We ran r²SCAN on monoclinic Pd₇Cu₄Ag (C2/m) and found that its permittivity at 633 nm (ε1) is -10 and its permittivity at 633 nm (ε2) is 18.
When Rh3PdZn4 (P4/mmm) is calculated with r²SCAN, the permittivity at 633 nm (ε1) is -2.4 and the permittivity at 633 nm (ε2) is 16.